Simulation summary

[LDA] CsKAuBi (space group Ama2): calculated band gap = 1.09 eV